Simulation summary

HoPdIn in P-62m by r2SCAN meta-GGA -> Ho 5d partial density of states at the Fermi level per eV per Ho atom 1.05, Pd 4d partial density of states at the Fermi level per eV per Pd atom 0.18, In 5s partial density of states at the Fermi level per eV per In atom 0.028, In 5p partial density of states at the Fermi level per eV per In atom 0.78
EuMo6S8 in P-1 by r2SCAN meta-GGA -> Eu 5d partial density of states at the Fermi level per eV per Eu atom 0.13, Eu 4f partial density of states at the Fermi level per eV per Eu atom 3.05, Mo 4d partial density of states at the Fermi level per eV per Mo atom 0.86, S 3p partial density of states at the Fermi level per eV per S atom 0.27
ordered Hf0.5Ti0.5Ni in P21/m, no. 11 by r2SCAN meta-GGA -> Hf 5d partial density of states at the Fermi level per eV per Hf atom 0.63, Ti 3d partial density of states at the Fermi level per eV per Ti atom 0.81, Ni 3d partial density of states at the Fermi level per eV per Ni atom 0.25
Sc3TiC2S2 in P3m1 by r2SCAN meta-GGA -> Sc 3d partial density of states at the Fermi level per eV per Sc atom 0.40, Ti 3d partial density of states at the Fermi level per eV per Ti atom 0.95, C 2p partial density of states at the Fermi level per eV per C atom 0.056, S 3p partial density of states at the Fermi level per eV per S atom 0.050